Calculated properties

crystal	case	theory	remark	result
amorphous SiO2 with 4.1 OH per nm²	band of the antisymmetric Si-C stretch of CH3 bonded to Si (mixed with the rock of CH3 bonded to Si; skeletal bend at Si bonded to two C, N and O; one mode per cell) at the reacting site before the step O-H* + O-SiMe2(NMe2)* → (O)2SiMe2* + HNMe2 (earlier: SiMe2(NMe2)2 binds at O-H and loses NMe2 as HNMe2), 1.5 nm² cell	rev-vdW-DF2	not checked against measurements; one small patch, and a learned potential made the glass	infrared intensity (per cell, field normal to the surface) 0.0 km/mol
Si(110) covered with hydrogen except at the reacting site	band of the bend of H bonded to Ge and Si (mixed with the bend of SiH bonded to three Si; the lower in wavenumber of 2 such; one mode per cell) at the reacting site after the step GeH3* → GeH* + H2(g) (at two bonded surface atoms (Si-GeH3 and Si-H)), A_cell = 1.3 nm²	rev-vdW-DF2	not checked against measurements; the product may have lower forms	infrared intensity (per cell, field normal to the surface) 0.5 km/mol
(0001)-oriented β-Si₃N₄ with 6.0 NH₂ and 6.0 NH surface species per nm²	band of the rock of CH3 bonded to N (the 3rd highest in wavenumber of 4 such; 4 modes per cell) at the reacting site after the step N-H* + HfCp(NMe2)3 → N-Hf(C5H5)(NMe2)2* + HNMe2, A_cell = 1.5 nm²	GGA-PBEsol	not checked against measurements; the product may have lower forms; rough, from few k-points	infrared intensity (per cell, summed over both in-plane directions) 7.4 km/mol
hydroxylated α-Al2O3(0001), with 15.3 bridging OH per nm²	band of the bend of OH bonded to two Al and Hf (mixed with the bend of OH bonded to two Al; the highest in wavenumber of 3 such; one mode per cell) at the reacting site after the step O-H* + O-HfCl3* → (O)2HfCl2* + HCl (earlier: HfCl4 binds at O-H and loses Cl as HCl), 1.4 nm² cell	r2SCAN+rVV10	not checked against measurements; the product may have lower forms	infrared intensity (per cell, field normal to the surface) 170 km/mol